Computed values

low-cristobalite SiO$_{2}$(101) with 4.9 single silanol groups per square nanometre, reaction O-Mn(iPr-amd)* + HCOOH → O-Mn(O2CH)* + HiPr-amd (co-reactant's ligand exchange; following O-H* + Mn(iPr-amd)2 → O-Mn(iPr-amd)* + HiPr-amd; the grafted Mn is bonded to one O and one OH of the surface; iPr-amd = N,N'-diisopropylacetamidinato), slab model with a 1.63 nm² lateral cell; r²SCAN+rVV10; ZPE correction to the adsorption energy of the unreacted adsorbed state 0.00 eV; zero-point vibrational energy (ZPVE) correction to the reaction energy between separated reactants and separated products 0.07 eV
otherwise H-covered 4H-SiC(0001) with bilayer steps, reaction GeH4(g) → GeH3* + H* (dissociative adsorption) at two neighbouring atoms of a step's edge (bare C and bare C), 2.62 nm² cell; r²SCAN+rVV10; ZPE correction to the adsorption energy of the unreacted adsorbed state 0.02 eV; zero-point vibrational energy (ZPVE) correction to the reaction energy of the product relative to the separated reactants 0.19 eV
bare Si(100), with buckled dimers (p(2×2)), reaction HfCl4 → HfCl3* + Cl* (dissociative adsorption), 1.18 nm² cell; r²SCAN+rVV10 (remark: a more strongly bound state lies off this path); ZPE correction to the adsorption energy of the unreacted adsorbed state 0.02 eV
non-crystalline InGaZnO$_{4}$ bearing 6.9 surface OH groups per nm², reaction O-H* + ZrCl4 → O-ZrCl3* + HCl (first ligand exchange), simulation box cross-sectional area: 1.16 nm2; r²SCAN+rVV10 (remark: includes a rearrangement of the surface; one patch of a glass that a learned potential made; other bonds change too); ZPE correction to the pre-reaction adsorption energy 0.03 eV
(11$\bar{2}$0) surface of GaN, otherwise clean, reaction H2O(g) + Cl* → OH* + HCl(g) (exchange with a surface group; the molecule's H atom bonds to the surface group's Cl atom, and the rest of the molecule stays on the surface) at a surface Ga atom, H* on a neighboring N, 1.14 nm² periodic cell; r²SCAN+rVV10; ZPE correction to the pre-reaction adsorption energy 0.11 eV; change in zero-point energy from isolated reactants to isolated products -0.04 eV
bare Ge(111), with adatoms and rest atoms (2×2), etch step XeF2(g) → 2 F (each on 1 Ge) + Xe (near the surface, with no covalent bond to it) (XeF2 breaking its Xe-F bond), simulation box with 1.66 nm² in-plane area; r²SCAN+rVV10; zero-point energy correction to the adsorption energy prior to reaction 0 eV; change in zero-point energy from the separated reactants to the product 0.01 eV
β-phase Si$_{3}$N$_{4}$(0001) at coverages of 6.0 NH$_{2}$ nm⁻² and 6.0 NH nm⁻², reaction N-Zr(NH2)2(NMe2)* + NH3 → N-Zr(NH2)3* + HNMe2 (co-reactant's ligand exchange; following N-H* + Zr(NMe2)4 → N-Zr(NMe2)3* + HNMe2 and then N-Zr(NMe2)3* + NH3 → N-Zr(NH2)(NMe2)2* + HNMe2 and then N-Zr(NH2)(NMe2)2* + NH3 → N-Zr(NH2)2(NMe2)* + HNMe2; the grafted Zr is bonded to one N, one NH and one NH2 of the surface), simulation box cross-sectional area: 1.50 nm2; r²SCAN+rVV10 (remark: includes a rearrangement of the surface); ZPE correction to the pre-reaction adsorption energy 0.11 eV
otherwise clean GaN(10$\bar{1}$0) containing one Si in the nearest equivalent top site not bonded to the site, reaction NH3(g) + CH3* → NH2* + CH4(g) (exchange with a surface group; the molecule's H atom bonds to the surface group's C atom, and the rest of the molecule stays on the surface) at a surface Ga atom, next to an H-covered N atom, in-plane cell area 1.32 nm²; r²SCAN+rVV10; ZPE correction to the adsorption energy of the unreacted adsorbed state 0.13 eV; zero-point vibrational energy (ZPVE) correction to the reaction energy between separated reactants and separated products 0.02 eV
chlorine-terminated Ge(001)-2×1 surface, reaction GeH2(g) + Cl* → GeH2Cl* (insertion in a surface bond) at a surface Sn atom next to Ge, slab model with a 2.56 nm² lateral cell; r²SCAN+rVV10; ZPE correction to the adsorption energy of the unreacted adsorbed state 0.13 eV; zero-point vibrational energy (ZPVE) correction to the reaction energy of the product relative to the separated reactants 0.15 eV
monoclinic HfO$_{2}$($\bar{1}$11) with hydroxyl coverages of 2.3 OH/nm² (terminal) and 2.3 OH/nm² (bridging), reaction O-H* + CoCp(CO)2 → O-Co(CO)2* + CpH (first ligand exchange), slab model with a 1.31 nm² lateral cell; r²SCAN+rVV10; ZPE correction to the adsorption energy of the unreacted adsorbed state 0.02 eV; zero-point vibrational energy (ZPVE) correction to the reaction energy between separated reactants and separated products -0.06 eV
α-AlF$_{3}$(01$\bar{1}$2) carrying one AlF$_{3}$ adspecies, ligand transfer F* + AlCl(CH3)2 → CH3* + AlFCl(CH3), which hands CH3 to the added Al atom (originally bonded to 5 F; already with 1 CH3 in place of as many F), periodic surface cell, 1.92 nm² in area; r²SCAN+rVV10; ZPE correction to the adsorption energy before reaction 0.04 eV; zero-point vibrational energy correction to the overall reaction energy, separated reactants to separated products -0.01 eV
bare (111)-oriented Cu$_{2}$O substrate, etch step CH2F2(g) → CH2F (on 1 Cu) + F (on 1 Cu), with the surface's Cu-Cu and Cu-Cu formed (CH2F2 breaking its C-F bond), simulation box with 1.24 nm² in-plane area; r²SCAN+rVV10 (remark: the surface is metastable, as it has a lower form); zero-point energy correction to the adsorption energy prior to reaction 0.01 eV; change in zero-point energy from the separated reactants to the product -0.06 eV
LaF$_{3}$ (0001) surface, ligand transfer F* + AlCl(CH3)2 → Cl* + AlF(CH3)2, which hands Cl to a top La atom (originally bonded to 9 F; already with 1 Cl in place of as many F), periodic surface cell, 1.33 nm² in area; r²SCAN+rVV10; ZPE correction to the adsorption energy before reaction 0.05 eV